DFT results

r2SCAN on HSE06 geometries gives substitutional technetium on the indium site in bixbyite indium(III) oxide (charge +2, spin 1, on the In site with 6 O at a mean 2.19 Å, about C2 symmetry, nucleus: In with 6 O at 2.10 to 2.37 Å, 3.41 Å from the atom with the most spin, mean of 2 alike) (remark: the isotropic part lacks core polarization) a ¹¹⁵In isotropic hyperfine constant of 50.6 MHz and a ¹¹⁵In dipolar hyperfine coupling T (A∥ = A_iso + 2T) of 1.49 MHz.

r2SCAN on HSE06 geometries predicts that a vacancy–oxygen defect pair (Vac_{In}–O_{P}) in zinc blende indium phosphide (charge -1, spin 1/2, about Cs symmetry, nucleus: In with 4 P at 2.55 to 2.57 Å, 2.55 Å from the atom with the most spin) (remark: the isotropic part lacks core polarization; in a test radical the isotropic part was over 25% off the all-electron value) has a ¹¹⁵In isotropic hyperfine constant of -85.7 MHz and a ¹¹⁵In dipolar hyperfine coupling T (A∥ = A_iso + 2T) of -1.47 MHz.